Computed values

orthorhombic (Pca2_1) Hf0.5Zr0.5O2(111) ferroelectric capacitor with Ru(0001) electrodes at zero bias, 6 cation planes thick, ordered alloy, hcp Ru strained to fit the film, abrupt single-domain model, polarization counted from cubic fluorite, with Al in place of all the outermost cations and 1/2 O removed for each outermost cation at its top interface, polarized toward the top interface by RPBE on r²SCAN+rVV10 geometries (remark: the same calculation in HSE06 missed its lab check) → electron Schottky barrier height with polarization pointing away from the interface 1.61 eV, electron barrier Φe at the interface with positive bound polarization charge 1.64 eV, Φp (P pointing away from the interface) 2.55 eV, hole barrier Φh at the interface with positive bound polarization charge 2.52 eV
TiSi2 [Fddd, orthorhombic], He bound to the Ti vacancy, He adjacent to 10 Si and 4 Ti by r²SCAN (remark: not checked against measurements) → Eb of interstitial He to the vacancy (no ZPE, Eb > 0 for attraction) 2.72 eV, interstitial He–vacancy binding energy including zero-point energy (positive = attractive) 2.73 eV
amorphous InGaZnO4 (a-InGaZnO4), In atom (bonded to 5 O at 2.07 to 2.25 Å), defect-free, melt-quenched sample 8 by HSE06 on r²SCAN geometries (remark: such values missed their lab check, which had only other elements; a learned potential made the glass) → ¹¹⁵In nuclear quadrupole coupling constant (C_Q) -226 MHz
pre-reactive complex in the gas-phase insertion reaction of InCl3 with SiF2 to give In(SiClF2)Cl2, total electron spin 0 by PBE0-D3(BJ)//ωB97X-D3(BJ) (remark: not checked against measurements) → enthalpy relative to the separated reactants at 298 K -51.1 kJ/mol